Computed values

Formula & Symmetry & System & Method & Remark & ΔE_sub [eV] \\
\hline
LaTi3O7 & P21/m & N substituting for O (site 5 of 7), 1 in 28 & GGA-PBEsol & - & 2.63 \\
ordered Ba0.5Ca0.5As & P-6m2, No. 187 & silicon at the arsenic position (SiAs), 1 in every 16 substituted & PBEsol+D3 & doubtful: it includes the strain energy of another functional's geometry & 1.91 \\
CaNi4Si6 & I-42m, No. 121 & antimony at the silicon position (SbSi) (8-fold site), 1 in every 18 substituted & r²SCAN & - & 0.94 \\
Ga3AlN3P & R3m, No. 160 & oxygen at the nitrogen position (ON), 1 in every 12 substituted & MACE-MPA-0 (machine-learned potential) & - & -2.74 \\
Ca3MgPd8 & R3m & Hf substituting for Ca (next to 3 Ca, 1 Mg and 12 Pd), 1 in 12 & MACE-MPA-0 (machine-learned potential) & - & 0.61 \\
Pb7S3Se3Te & P1 & Bi substituting for Pb (site 2 of 7), 1 in 14 & TM & doubtful: it includes the strain energy of another functional's geometry & 0.84 \\
YPd5Al & P4/mmm, No. 123 & silver at the palladium position (AgPd) (12-fold site), 1 in every 20 substituted & r²SCAN & - & 0.51 \\
PtPd3Al3Ge & R3 & In substituting for Pd, 1 in 12 & HSE & doubtful: it includes the strain energy of another functional's geometry & 3.59 \\
ordered In0.375Al0.625P & R3m, No. 160 & nickel at the aluminum position (NiAl) (site 4 of 5), 1 in every 20 substituted & MACE-MPA-0 (machine-learned potential) & - & 1.60 \\
Pd9Au2Zn & P4/mmm, No. 123 & lithium at the palladium position (LiPd) (site 1 of 4), 1 in every 18 substituted & PET-OMat-S (machine-learned potential) & - & -0.97 \\
ScIn3S6 & R3 & Sb substituting for S (site 2 of 2), 1 in 18 & GGA-PBEsol & - & 2.51 \\
LaCoC2 & Cc & Mn substituting for Co, 1 in 8 & GGA-PBEsol & doubtful & 0.70 \\
Ba2ZrCrO6 & Fm-3m, No. 225 & niobium at the chromium position (NbCr), 1 in every 4 substituted & r²SCAN & doubtful & -4.47 \\
Ca4Au5Si3 & Cm & Sn substituting for Si (site 3 of 3), 1 in 9 & PET-OMat-S (machine-learned potential) & - & -0.03 \\
LaPtCu4 & P-6m2, No. 187 & nickel at the platinum position (NiPt), 1 in every 6 substituted & r²SCAN & - & 1.28 \\
HfTa2NbC4 & Pmm2, No. 25 & tin at the tantalum position (SnTa) (site 2 of 2), 1 in every 8 substituted & HSE & - & 5.68 \\
B2 VRu & Pm-3m, No. 221 & zinc at the vanadium position (Zn_V), 1 in every 16 substituted & optB88-vdW & doubtful: it includes the strain energy of another functional's geometry & -0.76 \\
double perovskite MgLa2GeO6 & - & calcium at the lanthanum position (CaLa), 1 in every 8 substituted & r²SCAN+D3(BJ)-ATM & - & 4.00 \\
LaSe2 & C2/m, No. 12 & antimony at the selenium position (SbSe) (next to 4 La and 1 Se), 1 in every 16 substituted & r²SCAN & doubtful: the cells may differ in a second way, such as a distortion that only some of them made, so their differences needn't come from the stated change & 2.14 \\
HfZr3MoC5 & R3m, No. 160 & oxygen at the carbon position (OC) (site 3 of 5), 1 in every 15 substituted & GGA-PBEsol & - & -4.41 \\
CaCuBi & P4/nmm, No. 129 & tin at the bismuth position (SnBi), 1 in every 8 substituted & r²SCAN & - & 0.05 \\
Ca2Zn3Al & P6_3/mmc, No. 194 & magnesium at the zinc position (MgZn), 1 in every 18 substituted & HSE & - & 0.32 \\
Nb5Si3 & Fmmm, No. 69 & iridium at the silicon position (IrSi) (10-fold site), 1 in every 12 substituted & AM05 & doubtful: it includes the strain energy of another functional's geometry & 1.51 \\
MoNi5 & P-62m, No. 189 & tungsten at the molybdenum position (WMo), 1 in every 6 substituted & OFR2 & doubtful: it includes the strain energy of another functional's geometry & -0.09 \\